First-principles data

Within DFT (r2SCAN), orthorhombic Ga1 Ge1 La1 Zn2 [Cmme] is found to have a lattice parameter a of 6.072 Å, a b-axis lattice constant of 6.100 Å and a c lattice constant of 10.52 Å.
rhombohedral As4 Bi1 La5 [R-3m] was studied in DFT (r2SCAN), where its lattice parameter a equals 4.435 Å and its c lattice constant equals 54.77 Å.
Se substituting for O (next to 2 Al and 2 Mg) in MgAl2O4 [Cmcm] (1 in 40) was studied in hybrid DFT (HSE06), where its lattice parameter a equals 2.787 Å, its b-axis lattice constant equals 9.227 Å, its c lattice constant equals 9.553 Å, its average of the 4 shortest interatomic distances from the doping site equals 2.265 Å and its change in cell volume per atom equals 3.363 %.
Within DFT (r2SCAN), orthorhombic Ag2 Al5 Sr1 [Immm] is found to have a lattice parameter a of 4.177 Å, a b-axis lattice constant of 7.500 Å and a c lattice constant of 10.12 Å.
tetragonal Sc2 Sn1 Zn2 [P4/mbm] was studied in DFT (r2SCAN), where its lattice parameter a equals 6.802 Å and its c lattice constant equals 4.212 Å.
Within DFT (r2SCAN), the point defect W_Cr (6-fold site) in η-Nb₃Cr₃C (substituted fraction x = 1/12) is found to have a lattice parameter a of 11.55 Å, an average of the 6 shortest interatomic distances from the doping site of 2.533 Å and a change in cell volume per atom of 1.290 %.
A thin (11-20)-oriented layer of As1 Sc2 Se1 (parent-cubic {110} orientation, with a thickness of about 10 Å) was studied in DFT (PBEsol), where its lattice parameter a equals 6.612 Å, its b-axis lattice constant equals 6.646 Å, its average nearest-neighbor distance ⟨d_NN⟩ equals 2.635 Å and its thickness between the outermost atoms equals 7.936 Å.
Ni substituting for Mn in Mn2CoB2 [Cmmm] (8.33% Ni) was studied in DFT (PBEsol), where its lattice parameter a equals 2.914 Å, its b-axis lattice constant equals 10.36 Å, its c lattice constant equals 2.851 Å, its average of the 6 shortest interatomic distances from the doping site equals 2.124 Å and its change in cell volume per atom equals 0.001 %.